Simulation summary

r²SCAN gives the (211) face of Ga2 Mg1 Zr2 [#127] a surface energy σ of 1.8 J m⁻². r²SCAN gives the (001) face of Tb5 Tl3 [#140] a surface energy σ of 1.0 J m⁻². r²SCAN gives the (100) surface of LiGaSi2Se6 [Cc] a surface energy σ of 0.3 J m⁻². r²SCAN predicts that the (0001) face of Co6 Ga3 Ge1 Mn6 [#166] has a surface energy σ of 1.8 J m⁻².